Computed values

* FeGa2Cl8 [C2/c]: r2SCAN+U+rVV10 formation energy -1.28 eV/atom
* Y3CoAl3Sn2 [P-62m]: DFT (r2SCAN) stiffness coefficient c11 135 GPa, stiffness coefficient c12 42.2 GPa, stiffness coefficient c13 49.8 GPa, stiffness coefficient c33 162 GPa, stiffness coefficient c44 84.3 GPa
* Nb3Co4Ga2 [P-3m1]: DFT (r2SCAN) mean imaginary part of the interband dielectric function from 800 to 2500 nm 29
* Nb4VW5 [P4/mmm]: DFT (r2SCAN) 450 nm reflectance 55 %, 550 nm reflectance 56 %, 633 nm reflectance 58 %, 650 nm reflectance 60 %
* La2NiPt [P2_1/m]: DFT (r2SCAN) volume 24.1 A^3/atom
* Sr2Co(OH)6 [P2_1/c]: r2SCAN+U mh at 10° to the (100) plane normal 7.8 m₀, effective mass of holes in the b direction 10 m₀, valence-band hole effective mass at an angle of 10° to c 14 m₀
* Ag5MnTe6 [C2/m]: r2SCAN+rVV10 EFG tensor eigenvalue Vzz for Mn -0.83 ×10²¹ V/m², asymmetry parameter of the electric field gradient at Mn 0.24, Mn quadrupolar coupling constant CQ (absolute value) 6.62 MHz, maximum manganese nuclear quadrupole resonance (NQR) frequency 1.96 MHz
* CaHfBr6 [P-31m]: r2SCAN+rVV10 shifted to the HSE06 gap long-wavelength index of refraction 1.89, ε_inf 3.56, refractive index at 589 nm 1.94, long-wavelength refractive-index anisotropy 0.058, birefringence at 589 nm 0.064, V-number 21